HSE06 on r2SCAN geometries gives an In atom (neighbours O at 2.08, 2.13, 2.15, 2.15, 2.26 and 2.37 Å; nearest metal Zn at 3.03 Å; 3.13 Å from the defect) at interstitial H (charge 0; as H on metal; nearest metals Zn at 1.7 Å, In at 2.5 Å, Zn at 3.1 Å, In at 3.1 Å and In at 3.3 Å) in amorphous In-Ga-Zn-O (In:Ga:Zn = 5:1:6) (remark: a learned potential made the glass; the structure isn't a minimum in HSE06; this form is never the stable one in HSE06) a s-projected atomic spin population (PAW sphere) of -0.002 electrons, a np↑ − np↓ within the atomic PAW sphere of -0.002 electrons and a net spin of d character in the atom's projector augmented-wave sphere of 0.000 electrons. DFT (r2SCAN) gives an O atom (neighbours Ga at 1.81 Å (which has 3 O), In at 2.11 Å (5 O), In at 2.16 Å (7 O); 2.25 Å from the defect) at an O vacancy holding one H (charge 0; as H on metal; the missing O was bonded to 3 In and 1 Ga; nearest metals In at 1.8 Å, In at 2.4 Å, Ga at 2.5 Å, In at 3.5 Å and In at 3.6 Å) in amorphous In-Ga-Zn-O (In:Ga:Zn = 2:1:1) (remark: a learned potential made the glass; this form is never the stable one in HSE06) a s-projected atomic spin population (PAW sphere) of 0.005 electrons and a np↑ − np↓ within the atomic PAW sphere of 0.084 electrons. HSE06 on r2SCAN geometries predicts that an O atom (neighbours Ga at 1.86 Å (which has 4 O), In at 2.08 Å (3 O), In at 2.10 Å (4 O); 3.23 Å from the defect) at an O vacancy holding one H (charge 0; as H on metal; the missing O was bonded to 3 In; nearest metals In at 2.1 Å, In at 2.1 Å, In at 3.1 Å, In at 3.7 Å and Ga at 3.7 Å) in amorphous In-Ga-Zn oxide (In:Ga:Zn = 10:1:1) (remark: a learned potential made the glass; it may ionize in a larger cell; this form is never the stable one in HSE06) has a s-projected atomic spin population (PAW sphere) of 0.009 electrons and a np↑ − np↓ within the atomic PAW sphere of 0.034 electrons. LAK on r2SCAN geometries predicts that a Ga atom (neighbours O at 1.82, 1.84, 1.86 and 1.91 Å; nearest metal Ga at 3.05 Å; 3.73 Å from the defect) at an O vacancy (charge +1; the missing O was bonded to 1 In and 2 Ga; nearest metals Ga at 1.6 Å, Ga at 1.7 Å, In at 2.6 Å, Ga at 3.3 Å and In at 3.7 Å) in amorphous oxide of In and Ga in the atomic ratio 1:5 (remark: a learned potential made the glass; this form is never the stable one in HSE06) has a s-projected atomic spin population (PAW sphere) of 0.004 electrons, a np↑ − np↓ within the atomic PAW sphere of 0.005 electrons and a net spin of d character in the atom's projector augmented-wave sphere of 0.001 electrons. HSE06 on r2SCAN geometries gives an O atom (neighbours Ga at 1.82 Å (which has 4 O), Zn at 1.89 Å (4 O), In at 2.04 Å (3 O); 3.11 Å from the defect) at an O vacancy (charge +1; the missing O was bonded to 1 In, 1 Ga and 1 Zn; nearest metals In at 1.9 Å, Zn at 2.0 Å, Ga at 2.6 Å, Ga at 3.7 Å and Ga at 3.9 Å) in amorphous In-Ga-Zn-O (In:Ga:Zn = 1:2:1) (remark: a learned potential made the glass; this form is never the stable one in HSE06) a s-projected atomic spin population (PAW sphere) of 0.005 electrons and a np↑ − np↓ within the atomic PAW sphere of 0.054 electrons. HSE06 on r2SCAN geometries gives a Ga atom (neighbours O at 1.80, 1.84 and 1.85 Å; nearest metal Zn at 2.76 Å; 1.69 Å from the defect) with the most spin in its sphere at an O vacancy (charge +1; the missing O was bonded to 1 In, 1 Ga and 2 Zn; nearest metals Ga at 1.7 Å, Zn at 2.3 Å, In at 2.4 Å, Zn at 2.5 Å and Zn at 3.3 Å) in amorphous In-Ga-Zn oxide (In:Ga:Zn = 4:1:1) (remark: a learned potential made the glass; it may ionize in a larger cell; this form is never the stable one in HSE06) a s-projected atomic spin population (PAW sphere) of 0.070 electrons, a np↑ − np↓ within the atomic PAW sphere of 0.084 electrons and a net spin of d character in the atom's projector augmented-wave sphere of 0.013 electrons. LAK on r2SCAN geometries predicts that a Ga atom (neighbours O at 1.86, 1.87 and 1.87 Å; nearest metal Ga at 2.80 Å; 1.91 Å from the defect) with the most spin in its sphere at an O vacancy (charge +1; the missing O was bonded to 1 In and 2 Ga; nearest metals Ga at 1.9 Å, Ga at 2.0 Å, In at 2.5 Å, In at 2.9 Å and Ga at 3.2 Å) in amorphous oxide of In and Ga in the atomic ratio 1:1 (remark: a learned potential made the glass; it may ionize in a larger cell; this form is never the stable one in HSE06) has a s-projected atomic spin population (PAW sphere) of 0.070 electrons, a np↑ − np↓ within the atomic PAW sphere of 0.082 electrons and a net spin of d character in the atom's projector augmented-wave sphere of 0.014 electrons. HSE06 on r2SCAN geometries gives an H atom (neighbours Zn at 1.67 Å (which has 3 O), Zn at 1.70 Å (4 O); nearest O at 2.57 and 2.63 Å) at interstitial H (charge 0; as H on metal; nearest metals Zn at 1.7 Å, Zn at 1.7 Å, Zn at 3.3 Å, Ga at 3.4 Å and In at 3.5 Å) in amorphous In-Ga-Zn-O (In:Ga:Zn = 1:1:4) (remark: a learned potential made the glass; the structure isn't a minimum in HSE06; this form is never the stable one in HSE06) a s-projected atomic spin population (PAW sphere) of 0.157 electrons. LAK on r2SCAN geometries predicts that a Zn atom (neighbours O at 1.95, 1.97, 2.00 and 2.04 Å; nearest metal Ga at 2.97 Å; 2.4 Å from the defect) at an O vacancy holding one H (charge 0; as H on metal; the missing O was bonded to 2 Ga and 1 Zn; nearest metals Zn at 1.8 Å, Ga at 1.9 Å, Zn at 2.5 Å, Ga at 2.8 Å and Ga at 3.3 Å) in amorphous oxide of Ga and Zn in the atomic ratio 1:1 (remark: a learned potential made the glass; this form is never the stable one in HSE06) has a s-projected atomic spin population (PAW sphere) of 0.003 electrons, a np↑ − np↓ within the atomic PAW sphere of 0.002 electrons and a net spin of d character in the atom's projector augmented-wave sphere of 0.002 electrons. DFT (r2SCAN) predicts that an O atom (neighbours Ga at 1.91 Å (which has 3 O), Zn at 2.12 Å (4 O), In at 2.21 Å (4 O), In at 2.27 Å (5 O); 2.45 Å from the defect) at an O vacancy (charge +1; the missing O was bonded to 2 In and 1 Ga; nearest metals Ga at 1.7 Å, In at 2.0 Å, In at 2.3 Å, Ga at 3.3 Å and Zn at 3.8 Å) in amorphous InGaZnO4 of low density (4.75 g/cm³) (remark: a learned potential made the glass; this form is never the stable one in HSE06) has a s-projected atomic spin population (PAW sphere) of 0.009 electrons and a np↑ − np↓ within the atomic PAW sphere of 0.061 electrons. LAK on r2SCAN geometries gives an In atom (neighbours O at 2.11, 2.11, 2.13, 2.21 and 2.28 Å; nearest metal Ga at 3.08 Å; 5.36 Å from the defect) at an O vacancy (charge +1; the missing O was bonded to 3 Ga; nearest metals Ga at 1.8 Å, Ga at 2.4 Å, Ga at 2.8 Å, Ga at 2.9 Å and Ga at 3.1 Å) in amorphous In-Ga-Zn oxide (In:Ga:Zn = 1:4:1) (remark: a learned potential made the glass; this form is never the stable one in HSE06) a s-projected atomic spin population (PAW sphere) of 0.001 electrons, a np↑ − np↓ within the atomic PAW sphere of 0.001 electrons and a net spin of d character in the atom's projector augmented-wave sphere of 0.001 electrons. LAK on r2SCAN geometries gives an O atom (neighbours Ga at 1.83 Å (which has 4 O), Ga at 1.88 Å (4 O), Ga at 1.94 Å (3 O); 2.7 Å from the defect) at an O vacancy (charge +1; the missing O was bonded to 3 Ga; nearest metals Ga at 1.8 Å, Ga at 1.9 Å, Ga at 2.9 Å, Zn at 3.7 Å and Ga at 3.7 Å) in amorphous oxide of Ga and Zn in the atomic ratio 5:1 (remark: a learned potential made the glass; this form is never the stable one in HSE06) a s-projected atomic spin population (PAW sphere) of 0.010 electrons and a np↑ − np↓ within the atomic PAW sphere of 0.047 electrons.